DD-r2SCANH with spin-orbit coupling predicts that HgMoTe2 [P63/mmc] has a computed VBM–CBM gap of 0.99 eV. r2SCAN gives orthorhombic Na2CaAl2SiO4(PO4)2 [Ibca] a computed VBM–CBM gap of 5.80 eV. HSE06 predicts that monoclinic Zr5Pd5Cu2Au8 [P2/c] has a computed VBM–CBM gap of 0.00 eV. r2SCAN+rVV10 predicts that monoclinic AgMgGaSe3 [Cm] has a computed VBM–CBM gap of 0.74 eV. HSE06 predicts that Si2P3H [Cc] has a computed VBM–CBM gap of 1.98 eV. HSE06 gives trigonal TlVSiO5 [P3121] a computed VBM–CBM gap of 3.88 eV. HSE06 predicts that tetragonal CuGaGeS4 [I-4] has a computed VBM–CBM gap of 2.16 eV. HSE06 predicts that Y2Te2Se [R-3m] has a computed VBM–CBM gap of 1.55 eV.